| formula | case | method | calculated energy band gap [eV] | measured |
|---|---|---|---|---|
| hawleyite (CdS) | +3.6% uniaxial strain along [111] | HSE06@PBE | 1.90 | unstrained CdS (sphalerite, F-43m): band gap = 2.42 eV (298 K) |